Computed values

YRu4Sn6 (I-42m), after r2SCAN structural relaxation by PBEsol -> mean Fermi velocity 1.79 ×10⁵ m/s
HfSn (P2_13), after r2SCAN structural relaxation by HSE06 (remark: the lattice has imaginary phonons at 295 K in one or more functionals) -> mean Fermi velocity 4.01 ×10⁵ m/s
YGa2 (P6/mmm), r2SCAN structure by r2SCAN + spin-orbit coupling (remark: the lattice has imaginary phonons at 295 K in one or more functionals) -> mean Fermi velocity 7.29 ×10⁵ m/s
barium monogermanide (Cmcm), relaxed using the r2SCAN functional, c the shortest axis and b the longest by LAK -> mean Fermi velocity 4.99 ×10⁵ m/s
CrB-type strontium monosilicide, relaxed using the r2SCAN functional, c the shortest axis and b the longest by r2SCAN + spin-orbit coupling -> mean Fermi velocity 4.75 ×10⁵ m/s
NiSb3 (Im-3), after r2SCAN structural relaxation by PBEsol -> mean Fermi velocity 4.95 ×10⁵ m/s
Lu5Pt3 (P6_3/mcm), after r2SCAN structural relaxation by PBEsol -> mean Fermi velocity 2.96 ×10⁵ m/s
LiIrIn2 (Fm-3m), after r2SCAN structural relaxation by HSE06 -> mean Fermi velocity 11.3 ×10⁵ m/s
ZrPdSb (Pnma), relaxed using the r2SCAN functional, b the shortest axis and c the longest by PBEsol -> mean Fermi velocity 3.21 ×10⁵ m/s
Ta2CrB2 (P4/mbm), after r2SCAN structural relaxation by PBEsol -> mean Fermi velocity 3.60 ×10⁵ m/s
CaPd2P2 (I4/mmm), r2SCAN structure by LAK -> mean Fermi velocity 7.01 ×10⁵ m/s
Sc5Sn3 (P63/mcm), r2SCAN structure by LAK -> mean Fermi velocity 2.17 ×10⁵ m/s
RhGa3 (Cmcm), at the r2SCAN equilibrium geometry, lattice constants ordered a < c < b by r2SCAN -> mean Fermi velocity 6.46 ×10⁵ m/s
LaPd3S4 (Pm-3n), after r2SCAN structural relaxation by HSE06 -> mean Fermi velocity 4.15 ×10⁵ m/s
LaOsGe3 (I4mm), after r2SCAN structural relaxation by LAK -> mean Fermi velocity 5.78 ×10⁵ m/s
CaCu4P2 (P42/mnm), r2SCAN structure by PBEsol -> mean Fermi velocity 5.73 ×10⁵ m/s
Au4Al (P2_13), after r2SCAN structural relaxation by LAK -> mean Fermi velocity 5.93 ×10⁵ m/s
D019 MoRh3 (P63/mmc), r2SCAN structure by r2SCAN + spin-orbit coupling -> mean Fermi velocity 4.28 ×10⁵ m/s
Zr4NiP (P4/mcc), r2SCAN structure by r2SCAN -> mean Fermi velocity 2.82 ×10⁵ m/s
D1a WNi4, after r2SCAN structural relaxation by HSE06 -> mean Fermi velocity 4.24 ×10⁵ m/s
Y4RuCd (F-43m), after r2SCAN structural relaxation by r2SCAN + spin-orbit coupling -> mean Fermi velocity 1.16 ×10⁵ m/s
La7Pd3 (P6_3mc), after r2SCAN structural relaxation by HSE06 -> mean Fermi velocity 2.40 ×10⁵ m/s
TaRhGe (Pnma), relaxed using the r2SCAN functional, b the shortest axis and c the longest by LAK -> mean Fermi velocity 2.98 ×10⁵ m/s
AlB2-type yttrium disilicide, after r2SCAN structural relaxation by PBEsol (remark: the lattice has imaginary phonons at 295 K in one or more functionals) -> mean Fermi velocity 7.63 ×10⁵ m/s